{"compound": "HfZr2TiO8", "space_group": "Pm", "method": "PET-MAD-S 1.6 (machine-learned potential)", "volume [A^3/atom]": 19.7}